DFT results

crystal, space group, case, theory, remark, result
Nb2InC, R3m, -, PBEsol, -, ΔE_f -0.52 eV/atom
TiTaSiC3, P3m1, -, r2SCAN, -, electronic DOS in a window of about ±0.2 eV centered on the Fermi energy 0.334 states/eV per atom
PtSn2Zr2S10, P-3m1, at 1.5 GPa, RS-DDH, -, calculated smallest direct gap 1.819 eV
Sc2SbTe, P4/mmm, -, HSE06, -, C13 22.08 GPa; C33 176.3 GPa; C44 29.16 GPa; Poisson's ratio (Voigt–Reuss–Hill average) 0.252; polycrystalline P-wave velocity 4.798 km s⁻¹; v_t (polycrystal) 2.762 km s⁻¹
V2CO, I41/amd, -, PBEsol, without LO-TO splitting, maximum zone-center phonon frequency (no LO-TO splitting) 725 cm-1
Hg7SeTe6, R3m, -, PET-OMAD-S (machine-learned potential), -, average volume per atom 33.8 Å³ per atom
GaAu2BaGe, I-4m2, "-2.25% biaxial strain in the (110) plane, other dimensions held", r2SCAN, without LO-TO splitting, maximum zone-center phonon frequency (no LO-TO splitting) 183 cm-1
TaCu2Zn3, P4/mmm, -, r2SCAN, -, lattice parameter a 2.858 Å; unit cell dimension c 9.930 Å; ρ 10.32 g cm⁻³; mean nearest-neighbour (NN) spacing 2.567 Å
KSrRhH6, F-43m, +1% biaxial strain in the (110) plane, r2SCAN, -, static dielectric constant κ 8.0
Pt3TaSc2, Immm, -, PBEsol, -, electronic DOS in a window of about ±0.2 eV centered on the Fermi energy 0.534 states/eV per atom; VRH shear modulus G 54.34 GPa; VRH Young's modulus 147.2 GPa; Poisson's ratio (Voigt–Reuss–Hill average) 0.355; polycrystalline P-wave velocity 4.265 km s⁻¹; v_t (polycrystal) 2.024 km s⁻¹
ZnHg2Te3, Imm2, -, r2SCAN, without LO-TO splitting, maximum zone-center phonon frequency (no LO-TO splitting) 170 cm-1
VHfGe2, Imm2, -, PBEsol, -, electronic DOS in a window of about ±0.2 eV centered on the Fermi energy 0.880 states/eV per atom; Fermi velocity averaged over the Fermi surface 2.365 10⁵ m/s; VRH shear modulus G 26.63 GPa; VRH Young's modulus 74.76 GPa; direction-averaged Drude plasma frequency 3.095 eV; ⟨ρλ⟩ (orientational average) 15.97 10⁻¹⁶ Ω m²
Cd4SSe3, Cm, -, r2SCAN, -, average volume per atom 28.0 Å³ per atom
Al2CO, R-3m, at 12 GPa, r2SCAN, -, lowest Γ-point phonon frequency excluding acoustic modes (imaginary reported as negative) 159.4 cm-1; lattice thermal conductivity (κ_xx + κ_yy + κ_zz)/3 at room temperature 27.96 W/(m·K); κ_ph(300 K) perpendicular to the c axis 29.52 W/(m·K); lattice thermal conductivity (κ_xx + κ_yy + κ_zz)/3 at room temperature with one isotope per element 28.00 W/(m·K)
Pt6MoNb, P-6m2, -, AM05, -, electronic DOS in a window of about ±0.4 eV centered on the Fermi energy 0.679 states/eV per atom
Zn2PtY3, P4/mmm, -, r²SCAN+D3(BJ)-ATM, -, electronic DOS in a window of about ±0.2 eV centered on the Fermi energy 0.574 states/eV per atom